DFT results

Q: What does DFT-r2SCAN give for a Ga atom (bonded to 5 O; 3.76 Å from the defect) at interstitial H (charge -1; as H on metal; nearest metals Zn at 1.6 Å, Zn at 1.7 Å, In at 3.2 Å, In at 3.4 Å and Zn at 3.4 Å) in InGaZnO4 (amorphous, low density, 5.53 g/cm³) (remark: such values missed their lab check; a learned potential made the glass; usually not the lowest form at this charge)?
A: The C_Q (e²qQ/h) of ⁷¹Ga is -16.3 MHz and the EFG asymmetry parameter η is 0.40.